Computed values

The (110) surface plane of rock-salt NiO (thickness t = 7.3 Å) was studied in DFT-PBEsol (remark: not the ground state; doubtful), where its E_vac − EF equals 4.6 eV. Experimentally, NiO (Fm-3m) has a work function of 6.3 eV (photoemission spectroscopy).

Within WC, the (11-20) surface plane of C2Si (space group P3m1, no. 156) (thickness t = 4.4 Å) is found to have an E_vac − EF of 4.9 eV.

Vac_Sb⁰ in a sheet of BSb (32-site supercell) was studied in DFT-PBE, where its E_vac − EF equals 4.7 eV.

The (110) surface plane of Ti2CN (space group P4/mmm, no. 123) (thickness t = 4.2 Å) was studied in DFT-PBE, where its E_vac − EF equals 3.2 eV.